r²SCAN run on NbRb2SCl5 (I4mm) finished: electronic dielectric permittivity ε_el (r2SCAN meta-GGA) = 3.21
an independent-particle absorption spectrum (r2SCAN+rVV10, shifted to HSE06's gap) run on BiPbCsBr6 (P2_1), gap: HSE06, wavelength: 589, thickness: 500 finished: ν_d = 14.1
r²SCAN run on Sn4As3 (R-3m) finished: formation enthalpy = -0.05 eV/atom
r²SCAN run on LiIrS2 (R-3m) finished: density ρ = 6.78 g/cc, formation energy with respect to competing phases = 63 meV atom⁻¹, atomisation energy per atom = 4.48 eV/atom